monoclinic AgInCu (P21/m) by MACE-MPA-0 (machine-learned potential) → VRH shear modulus G 17.07 GPa, Young's modulus E in the Hill approximation 47.68 GPa, polycrystalline Poisson's ratio ν (Hill average) 0.397, longitudinal acoustic velocity (polycrystalline average) 3.314 km s⁻¹, aggregate shear-wave velocity VS 1.371 km s⁻¹, Debye characteristic temperature from elastic data 178.1 K
tetragonal Ge5SSe4 (I4/mmm) by MACE-MPA-0 (machine-learned potential) → VRH shear modulus G 32.40 GPa, Young's modulus E in the Hill approximation 82.68 GPa, elastic stiffness coefficient c11 105.2 GPa, elastic stiffness coefficient c12 68.08 GPa, elastic stiffness coefficient c13 14.35 GPa, elastic stiffness coefficient c33 150.0 GPa